Computed values

## Ga₃Al₂P₃Sb₂ (R3m, #160), sulfur-for-antimony substitution (S_Sb) (next to 4 Ga), 1 in 8
MS-PBEl results
mean density of states in a window of roughly ±0.4 eV centred on E_F: 0.158 states/eV per atom

## hexagonal zirconium monoxide, platinum-for-zirconium substitution (Pt_Zr) (3-fold site), 11.1% Pt
GGA-PBEsol results
mean density of states in a window of roughly ±0.4 eV centred on E_F: 0.261 states/eV per atom

## ZrPd₅Ag₂ (I4/mmm, #139), neutral interstitial hydrogen atom (Hᵢ), 32-atom cell
HSE results
mean density of states in a window of roughly ±0.4 eV centred on E_F: 0.281 states/eV per atom

## Zr₃N₂ (R3̄c, #167)
LDA results
mean density of states in a window of roughly ±0.4 eV centred on E_F: 0.499 states/eV per atom

## Ca₂Pd₃Ag (R3̄m, #166), neutral silver vacancy (V_Ag), 24-atom cell
HSE results
mean density of states in a window of roughly ±0.4 eV centred on E_F: 0.339 states/eV per atom

## Ru₃Ni (P6̄m2, #187), copper-for-nickel substitution (Cu_Ni), 1 in 9
GGA-PBEsol results
mean density of states in a window of roughly ±0.4 eV centred on E_F: 0.982 states/eV per atom

## Co₂Rh₃PtNi₂ (Cm, #8)
GGA-PBEsol results
mean density of states in a window of roughly ±0.4 eV centred on E_F: 1.479 states/eV per atom
spin polarization near the Fermi level: -16.50 %
maximum site-projected spin moment: 1.794 μ_B
enthalpy of mixing ΔH_mix from the Cm end members Co₅PtNi₂ and Rh₅PtNi₂: 19.52 meV per atom

## Zr₂Cu₂GeSiSb₂ (P4̄m2, #115), neutral silicon vacancy (V_Si), 32-atom cell
r²SCAN results
mean density of states in a window of roughly ±0.4 eV centred on E_F: 0.242 states/eV per atom

## Ti₃Ta₄VC₄ (P3m1, #156), hafnium-for-titanium substitution (Hf_Ti) (site 1 of 3), 1 in 12
OFR2 results
mean density of states in a window of roughly ±0.4 eV centred on E_F: 0.618 states/eV per atom

## Y3AgZn2 (P4/mmm)
LDA results
mean density of states in a window of roughly ±0.4 eV centred on E_F: 0.846 states/eV per atom

## Ca₂PtAuN (P4/mmm, #123), neutral platinum vacancy (V_Pt), 30-atom cell
HSE results
mean density of states in a window of roughly ±0.4 eV centred on E_F: 0.366 states/eV per atom

## La₃Sc₂Ge₃ (P6₃/mcm, #193), hafnium-for-scandium substitution (Hf_Sc), 1 in 8
GGA-PBEsol results
mean density of states in a window of roughly ±0.4 eV centred on E_F: 1.070 states/eV per atom

## Heusler HfNi₂Al (Fm3̄m, #225), titanium-for-hafnium substitution (Ti_Hf), 1 in 8
HSE results
mean density of states in a window of roughly ±0.4 eV centred on E_F: 0.494 states/eV per atom

## FeRh₂Pt (P4/mmm, #123), neutral rhodium vacancy (V_Rh), 32-atom cell
r²SCAN+rVV10 results
mean density of states in a window of roughly ±0.4 eV centred on E_F: 0.777 states/eV per atom
spin polarization near the Fermi level: 2.56 %
maximum site-projected spin moment: 3.454 μ_B

## niobium diboride (NbB₂) (P3̄m1, #164)
optB86b-vdW results
mean density of states in a window of roughly ±0.4 eV centred on E_F: 0.345 states/eV per atom

## BaCu2Sb2 (P4/nmm), neutral Ba vacancy, 30-atom cell
HSE12s results
mean density of states in a window of roughly ±0.4 eV centred on E_F: 0.335 states/eV per atom

## HoCu₂Si₂ (I4/mmm, #139)
MS-B86bl results
mean density of states in a window of roughly ±0.4 eV centred on E_F: 0.781 states/eV per atom
spin polarization near the Fermi level: -69.91 %
maximum site-projected spin moment: 3.796 μ_B
experiment: ordered moment 8.2 μB (for Ho)

## FeRuCo4Ga8 (P4/mmm)
GGA-PBEsol results
remark: doubtful: two programs disagree under PBEsol
mean density of states in a window of roughly ±0.4 eV centred on E_F: 0.505 states/eV per atom
maximum site-projected spin moment: 0.340 μ_B

## La₂Co₃RuGe₄ (P4̄m2, #115)
optPBE-vdW results
mean density of states in a window of roughly ±0.4 eV centred on E_F: 0.671 states/eV per atom
spin polarization near the Fermi level: 9.54 %
maximum site-projected spin moment: 0.584 μ_B

## Hf₂Zr₂S₃O₃ (Cm, #8)
GGA-PBEsol results
mean density of states in a window of roughly ±0.4 eV centred on E_F: 0.416 states/eV per atom

## NbV₂C₂ (R3̄m, #166), neutral vanadium vacancy (Vac_V), 35-atom cell
r²SCAN results
mean density of states in a window of roughly ±0.4 eV centred on E_F: 0.492 states/eV per atom

## Zr₂TaNb₂Fe (C2/m, #12)
GGA-PBEsol results
mean density of states in a window of roughly ±0.4 eV centred on E_F: 0.905 states/eV per atom
enthalpy of mixing ΔH_mix from the R3̄m end members Zr₂Nb₃Fe and Zr₂Ta₃Fe: 0.363 meV per atom

## PdNb₂S₆ (C2/m, #12), nitrogen-for-sulfur substitution (N_S) (site 1 of 3), 1 in 18
mBEEF results
mean density of states in a window of roughly ±0.4 eV centred on E_F: 0.210 states/eV per atom

## Ge3C (Imm2)
r²SCAN results
mean density of states in a window of roughly ±0.4 eV centred on E_F: 0.085 states/eV per atom
enthalpy of mixing ΔH_mix with respect to pure P63/mmc germanium and P63/mmc carbon: 397.7 meV per atom